{"formula": "ferrous pyrophosphate", "sg": "C2/m, monoclinic", "xc": "r2SCAN+U", "net magnetic moment [μB per atom]": 0.00}
{"formula": "barium lanthanum tantalum oxide (Ba₂LaTaO₆)", "sg": "Cmc2₁, orthorhombic", "xc": "r²SCAN", "formation energy [eV per atom]": -3.28}
{"formula": "rubidium potassium arsenide (RbK₂As₇)", "sg": "P-1, triclinic", "xc": "r2SCAN+rVV10", "net magnetic moment [μB per atom]": 0.00}
{"formula": "neptunium diarsenide", "sg": "P4/nmm, tetragonal", "xc": "r²SCAN", "net magnetic moment [μB per atom]": 0.00}